fluorinated monoclinic HfO2(-111), with 18.3 F per nm², one impact of a neutral 25 eV Cl atom, incident along the normal, on a line that passes 1.14 Å from F 1.0 Å above the top and 1.30 Å from Hf 0.5 Å below the top, slab at 0 K, depths below the host's highest atom, negative above it | r2SCAN molecular dynamics (remark: one trajectory, not a mean) | potential energy gain after 0.8 fs: -0.05 eV | potential energy gain after 6.2 fs: -0.06 eV | potential energy gain after 11.6 fs: 0.38 eV | potential energy gain after 17.1 fs: 3.20 eV | potential energy gain after 23.3 fs: 4.87 eV | potential energy gain after 30.4 fs: 8.54 eV
hydrogen-terminated silicon (111) surface (one H per topmost atom) after uptake of 5.2 HF per square nanometer, recoil ejection of H from the surface, T = 0 K, cell area A = 1.15 nm², E_recoil = 4.168 eV, outward and ⊥ surface, H bound to 1 surface Si, height −1.44 Å relative to the topmost atom, single trajectory | r2SCAN molecular dynamics | potential energy gain after 1.95 fs: 0.55 eV | potential energy gain after 4.16 fs: 1.71 eV | potential energy gain after 6.98 fs: 2.78 eV | potential energy gain after 11.44 fs: 3.31 eV | potential energy gain after 20.12 fs: 3.68 eV | potential energy gain after 43.15 fs: 3.74 eV